Computed values

hexagonal Ti₄GaC₂O (space group P6̄m2, #187) by MACE-MPA-0 (machine-learned potential) => volume 11.9 Å³/atom